Computed values

YInV₂O₈ (space group I4̄, No. 82); PBE (remark: doubtful); mean electron mass: 2.17 m_e